r2SCAN+SOC gives Cd_Mg in Mg-Sc-Ir-Pt compound MgScIrPt in P4mm, no. 99 (1 in 8) a density of states within about 0.4 eV of the Fermi level of 0.232 states/eV per atom.
DFT-LDA gives the Sc-Cu-Au-Ga compound Sc4CuAu3Ga4 in Pm, no. 6 a density of states within about 0.4 eV of the Fermi level of 0.577 states/eV per atom.
HSE predicts that Li substituting for Zn in Y2ZnAl in Amm2 (1 in 6) has a density of states within about 0.4 eV of the Fermi level of 0.721 states/eV per atom.
rVV10 predicts that Si_Al in Hf-Nb-Al compound HfNb2Al2 in P4/mbm, no. 127 (1 in 12) has a density of states within about 0.4 eV of the Fermi level of 0.614 states/eV per atom.
r²SCAN predicts that the Ca-Ga-Au compound Ca6GaAu7 in P1, no. 1 (far pair) has a density of states within about 0.4 eV of the Fermi level of 0.460 states/eV per atom.
HSE gives the Rh-Pt compound Rh2Pt7 in P-31m, no. 162 a density of states within about 0.4 eV of the Fermi level of 1.205 states/eV per atom.
r2SCAN+SOC gives Ta_Al⁰ (site 1 of 2) in Ta-Ir-Al compound TaIr5Al4 in P4/mmm, no. 123 (40-atom cell) a density of states within about 0.4 eV of the Fermi level of 0.223 states/eV per atom.
HSE gives the Nb-Rh-Co compound NbRhCo4 in F-43m, no. 216 (remark: doubtful: the cells may be in different spin or electronic states, so their differences needn't come from the stated change) a density of states within about 0.4 eV of the Fermi level of 0.474 states/eV per atom, a spin polarisation near the Fermi level of -47.69 % and a largest spin moment on one atom of 2.138 μB.
optB86b-vdW predicts that a neutral In vacancy in Mg3La3AuIn2 in P31m (27-atom cell) has a density of states within about 0.4 eV of the Fermi level of 0.866 states/eV per atom.
HSE03 predicts that V_Ta⁰ (site 2 of 3) in Zr-Ta-Nb compound ZrTa3Nb4 in P4/mmm, no. 123 (32-atom cell) has a density of states within about 0.4 eV of the Fermi level of 1.110 states/eV per atom.
SG4 gives Al2 C5 Si2 Zr2 in R-3m, no. 166 a density of states within about 0.4 eV of the Fermi level of 0.136 states/eV per atom.
r²SCAN gives a neutral Al-on-Pt antisite (next to 6 Al and 2 Cu) in Pt2CuAl3 in P-4m2 (24-atom cell) a density of states within about 0.4 eV of the Fermi level of 0.383 states/eV per atom.
GGA-PBEsol predicts that a neutral Ca vacancy (next to 6 Ca, 2 Sn and 6 Zn) in Ca6Zn5Sn in Immm (24-atom cell) has a density of states within about 0.4 eV of the Fermi level of 0.611 states/eV per atom.
r²SCAN predicts that the Ti-Nb-Co-Cu compound TiNb3Co4Cu2 in Amm2, no. 38 has a density of states within about 0.4 eV of the Fermi level of 0.799 states/eV per atom.
GGA-PBEsol predicts that Nb_Mo in W-Mo-Al compound W2MoAl in Ama2, no. 40 (1 in 8) has a density of states within about 0.4 eV of the Fermi level of 0.384 states/eV per atom.
MGGAC gives the Sn-Pb compound SnPb in I-4m2, no. 119 a density of states within about 0.4 eV of the Fermi level of 0.512 states/eV per atom.
r2SCAN+SOC predicts that MgSc2Au4Al in R-3m has a density of states within about 0.4 eV of the Fermi level of 0.424 states/eV per atom.
TM gives ytterbium silver germanide (YbAgGe) in P-62m, no. 189 a density of states within about 0.4 eV of the Fermi level of 0.560 states/eV per atom.
HSE predicts that Lu_Y (14-fold site) in Mg-Y-Ir compound Mg3Y4Ir in P4/mmm, no. 123 (1 in 16) has a density of states within about 0.4 eV of the Fermi level of 0.606 states/eV per atom.
DFT-LDA gives Cd substituting for Al in V6AlSn in Pm-3 (1 in 4) a density of states within about 0.4 eV of the Fermi level of 1.390 states/eV per atom.
r2SCAN+rVV10 gives Co_Si in iridium nickel gallium silicide (Ir2Ni4GaSi) in P-4m2, no. 115 (1 in 4) a density of states within about 0.4 eV of the Fermi level of 0.713 states/eV per atom, a spin polarisation near the Fermi level of -47.68 %, a net spin moment of the cell of 14.31 μB and a largest spin moment on one atom of 2.082 μB.
vdW-DF-cx predicts that Zr_i⁰ in Hf-Zr-Rh compound Hf2ZrRh in P4/mmm, no. 123 (32-atom cell) has a density of states within about 0.4 eV of the Fermi level of 0.954 states/eV per atom.
r²SCAN predicts that V_Au⁰ in gold niobium sulfide (AuNbS3) in Cmcm, no. 63 (30-atom cell) has a density of states within about 0.4 eV of the Fermi level of 0.227 states/eV per atom.
vdW-DF3-opt2 predicts that O_i⁰ in C1 Hf3 Si1 in Cmcm, no. 63 (30-atom cell) has a density of states within about 0.4 eV of the Fermi level of 0.498 states/eV per atom.